Simulation summary

orthorhombic Co4 Ni1 in Immm, No. 71, +2.4% (100) biaxial strain, out-of-plane dimension fixed by MEAM (force field) (remark: without LO-TO splitting) -> highest-frequency Γ mode without LO–TO splitting 289 cm⁻¹
rhombohedral Bi1 Ca2 O6 Sb1 in R3̄, No. 148 by RPA@r²SCAN -> formation enthalpy -2.23 eV atom⁻¹
3R-WSe2 in R3m by HSE06+D3(BJ) -> computed electronic band gap 1.53 eV; vs measured: WSe2 (2H): band gap = 1.2 eV (indirect, bulk, approximate)
rhombohedral Ge2 Mg3 O8 Zn1 in R3̄m, No. 166 by WC -> atomic volume 10.3 Å^3/atom
GaAlAsBi in P3m1, on the lattice of GaAlAsSb by PBEsol -> DOS near EF (about ±0.2 eV) 0.054 states/eV per atom
SrLiIn4Pd2 in Immm by SG4 -> formation enthalpy -0.52 eV atom⁻¹
Sr2Fe2OS2Cl2 in I4/mmm by TM -> DOS near EF (about ±0.2 eV) 0.477 states/eV per atom, spin polarisation near the Fermi level -39.63 %, max. atomic spin moment ms 3.488 μ_B
tetragonal Al3 Fe1 Ir2 in P4/mmm, No. 123 by MACE-MPA-0 (machine-learned potential) (remark: without LO-TO splitting) -> highest-frequency Γ mode without LO–TO splitting 365 cm⁻¹